Computed values

We ran DD-PBE0 on nitrogen substituting for oxygen in amorphous InGaZnO4 generated with a cooling rate of 270 K/ps (at an O position whose bonds measured 1.87 and 1.98 Å to Zn and 2.08 and 2.22 Å to In before the defect was created) (remark: a learned potential made the glass; not checked against measurements, and a related check on crystals missed; a single hole may be bound too weakly; one site in one model; includes a lasting rearrangement of the glass) and found that its (+/0) thermodynamic transition level below the conduction band edge is 0.88 eV and its (+/0) thermodynamic transition level above the valence band edge is 2.42 eV.
We ran r²SCAN+rVV10//rev-vdW-DF2 on the reaction CH3CH2OH* → CH3CH2O* + H* on Cu(111) (remark: not checked against measurements) and found that its energy of reaction with all species adsorbed separately is -0.35 eV.
We ran harmonic transition-state theory on RPBE//rev-vdW-DF2 on the reaction CoCp(CO)2* → Co(cyclo[CCHCHCHCH])(CO)2* + H* on Al/Co-terminated CoAl(110) (remark: it probably has a faster way to split) and found that its log10 of the reverse rate constant in s⁻¹ at 300 °C, per site at unit coverages is 6.9 and its log10 of the reaction probability per gas-surface collision at 300 °C is 0.0.
We ran DFT-LDA on Ga-doped rutile TiO2 with 2 Ga replacing Ti and 1 O vacancy per 8 formula units (lowest-energy config. found, (110) film strained to match SnO2, s.g. P1, ideal rutile axes a ≤ b, monodomain, 0 K, const. strain) (remark: the same calculation in r2SCAN+rVV10 missed its lab check; for one orientation of the dopants; the cell is polar, so this may be a frozen ferroelectric's response; undoped rutile TiO2 comes out much too soft) and found that its large-signal out-of-plane permittivity over ±1 MV/cm is 32.3, its P_ind normal to the film (E = 1 MV/cm, stiffer sense) is 2.76 μC cm⁻² and its dielectric energy storage density under 1 MV/cm perpendicular to the film for the stiffer field sign is 1.38 J/cm³.
We ran rev-vdW-DF2 on Mo(CO)4* dissociation to Mo(CO)3* and CO* on the silicon-terminated hexagonal MoSi2(10-11) surface (remark: this method puts whole depositions too far uphill) and found that its energy of reaction with all species adsorbed separately is -0.69 eV.
We ran transition-state theory on r²SCAN+rVV10 on the reaction O-H* + SiH2(NEt2)2 → O-SiH2(NEt2)* + HNEt2 (SiH2(NEt2)2 = bis(diethylamino)silane) at a full inhibitor layer of (dimethylamino)trimethylsilane (bound by SiMe3(NMe2) + H* → SiC3H9* + C2H7N; 0.7 per nm²) on SiOCH model surface of methylated a-SiO2 (2.8 Si-CH3/nm², 1.4 OH/nm²) (surface cell area 1.45 nm², p = 10 Pa) (remark: not checked against measurements; a higher saddle may lie on the way; an unconfirmed saddle; one patch of a glass that a learned potential made; the by-product is still bonded; the slab may have a lower form; with estimated vibrations) and found that its log10 of the net rate per site in s⁻¹ at 150 °C, for this reaction in the absence of competing ones is -8.5, its log10 of the net rate per site in s⁻¹ at 250 °C, for this reaction in the absence of competing ones is -7.6 and its log10 of the net rate per site in s⁻¹ at 350 °C, for this reaction in the absence of competing ones is -6.9.
When a surface Ru atom (bonded to H and 9 Ru, and to B of the adsorbate; 0.1 Å above the adsorbate-free surface's top heavy atom; one of 3 alike) beside reacted B2H6 (split into B2H5 (on Ru) and H (on Ru)) on bare Ru(0001) (coverage 0.99 per nm²) is calculated with r²SCAN+rVV10 (remark: other products may be lower), the Ru–H bond length is 1.79 angstrom, the shortest Ru–Ru bond length is 2.63 angstrom, the max. Ru-Ru bond distance is 2.74 angstrom and the surface–adsorbate Ru–B bond length is 2.34 angstrom.
When Sb substituting for Si at the coincidence interface of Si-terminated CoSi2(111) with N-terminated WC-type TaN(0001) (one solute atom per 0.86 nm², matched at 7:12 surface cells, rotated by 10.9°, TaN strained by -2.2% and -2.2%) is calculated with RPBE (remark: not checked against measurements; an idealized interface, with no sites tried inside the TaN; a lower structure may exist; the clean interface may be only metastable), the E_seg at the most stable segregation site, relative to a substitutional site in bulk CoSi2 (negative if bound) is -0.72 eV.